Computed values

Calculations on Mg3PbF8 [Cmmm] with PBE+D3 (remark: doubtful) yield a me* of 1.07 m_0. Calculations on GeC₇ [P4̄3m] ((001) biaxial strain, ε = -0.5%) with PBE yield a me* of 0.43 m_0. With PBE, we obtain for SiGeO4 [P21/c] (+0.75% biaxial strain in the (001) plane) a me* of 0.33 m_0. Calculations on AlAuHf [F4̄3m] with r2SCAN yield a me* of 0.38 m_0.